DFT results

NaAlTe2 (sodium aluminum telluride) (#122); DFT (r2SCAN); bulk modulus: 24 GPa